Computed values

When HBO2 in Cc is calculated with TASK, the calculated Eg,dir^TASK − Eg,fund^TASK is 0.34 eV.